According to HSE06, orthorhombic CuPtSn8 (C222, #21) has a formation energy from the elements of -0.10 eV/atom.
At the HISS+SOC level, LiAg3I4 (I-42m) (+1% biaxial strain in the (001) plane) shows a computed electronic band gap of 3.19 eV.
At the PBEsol level, trigonal Sr3Hg2Mg2P4 (P-3m1, #164) shows a lowest ω_opt(Γ) (< 0 if imaginary) of 45.03 1/cm.
At the PET-OMAD-S (machine-learned potential) level, rhombohedral Ba2AuO2I (R-3m, #166) shows a G_VRH of 10.93 GPa, a Hill Young's modulus EH of 29.97 GPa, an elastic constant C11 of 60.03 GPa, an elastic constant C12 of 36.25 GPa, an elastic constant C13 of 25.28 GPa and an elastic constant C33 of 56.64 GPa.